Computed values

Compound  Symmetry  System  Functional  Remark  Result
BiAlRhO6  P-31c  -  r²SCAN  may be too low, without LO-TO splitting  largest phonon frequency in the Brillouin zone 656 cm-1
trigonal LaMnO₆Sb  P312  -  r2SCAN+U and HSE06  signs depend on the cell's orientation  piezoelectric coefficient d14 4.9 pC/N; piezoelectric coefficient d22 -4.3 pC/N
cubic B₆Mg₄O₁₃  I4̄3m  -  r²SCAN  -  Raman shift of the strongest line 466 cm-1; percent of the area under the Raman spectrum due to the strongest band 29; Raman scattering efficiency of the most intense mode 3.6 ×10⁻⁹ per cm per sr; Raman efficiency summed over all modes 12 ×10⁻⁹ per cm per sr; mean ε_∞ 2.71
tetragonal Ba₂HfS₂Se₂  I4/mmm  mobile electrons  HSE06 + SOC  -  thermopower S with 1e+18 carriers/cm³ at 600 K -505 uV/K; thermopower S with 1e+19 carriers/cm³ at 600 K -307 uV/K; thermopower S with 1e+20 carriers/cm³ at 600 K -115 uV/K